Simulation summary

We ran r²SCAN+rVV10 on I4/mmm Sr4P2O(001) on Fd-3m Si(100) and found that its ideal work of separation is 1.42 J/m^2, its minimum interfacial distance is 2.28 angstrom and its interface dipole is -1.74 eV.